Computed values

- MgFeP2O7 (space group P-1): r2SCAN+U energy above the ground-state hull 31 meV per atom, density 3.32 g/cc
- tetragonal Zn3Pt4ScLa2 (space group P-4m2): r2SCAN interband ε2 at 3 eV 10, interband ε2 at 5 eV 7.7
- CsLuMnS3 (space group Cmcm): r2SCAN+rVV10 me* (DOS) 4.5 mₑ, NC (300 K) 2.4e+20 per cm³, gap to the next-higher conduction band in the same spin channel 0.02 eV, effective hole mass 5.0 mₑ, hole DOS mass mdh 9.0 mₑ, hole effective density of states (Nv) at 300 K 6.7e+20 per cm³
- tetragonal Sn4Pt3MnSr2 (space group P-4m2): r2SCAN density 9.16 g/cc
- monoclinic InNaTeSe (space group Cc): r2SCAN+rVV10 Bader volume averaged over Na sites 10.8 Å3, Bader volume averaged over In sites 21.9 Å3, Bader volume averaged over Te sites 50.9 Å3, Bader volume averaged over Se sites 41.9 Å3
- tetragonal InNi6Ti (space group P4/mmm): r2SCAN electric field gradient (EFG) Vzz at titanium nuclei 0.50 ×10²¹ V/m², ηQ(Ti) 0.00, size of the Ti NMR quadrupolar coupling CQ 3.01 MHz, highest Ti NQR frequency 0.646 MHz, electric field gradient (EFG) Vzz at indium nuclei 1.29 ×10²¹ V/m², ηQ(In) 0.00
- triclinic Ru2Zn3La4Sr6O20 (space group P1): r2SCAN energy above the ground-state hull 10 meV per atom, cohesion energy 5.54 eV/atom, density 6.14 g/cc
- YbPuSi2O7 (space group C2): r2SCAN formation energy from the elements -3.31 eV/atom
- La4NiSb (space group P21/m): r2SCAN Drude plasma energy ħΩ_p 1.24 eV, root-mean-square Fermi velocity 1.55 ×10⁵ m/s, resistivity–mean free path product (ρλ) 53.4 ×10⁻¹⁶ Ω m², plasma frequency along the direction where it is lowest 0.85 eV, maximum plasma frequency 1.45 eV, ρλ product along the best axis 41.3 ×10⁻¹⁶ Ω m²
- tetragonal Pt7MnSb2 (space group I4/mmm): r2SCAN ρλ along the worst axis 17.0 ×10⁻¹⁶ Ω m²
- CsFe2F6 (space group Pnma): r2SCAN+U mean Bader charge on cesium atoms 0.95 e, mean Bader charge on iron atoms 1.88 e, mean Bader charge on fluorine atoms -0.78 e
- cubic ordered Ba0.125Sr0.875FeO3 (space group Pm-3m): HSE06 calculated E_gap 0.00 eV